## As on Al's site near the interface of Al2O3 on cation-terminated In0.5Ga0.5As(001), 3.2 Å into the amorphous Al2O3 from interface 1, the upper cation-terminated (001) face of In0.5Ga0.5As against Al2O3, at a site bonded to 4 O
r²SCAN results
remark: one site in one model; shallow levels aren't counted
charge state stable throughout the band gap of In0.5Ga0.5As: 0.00 e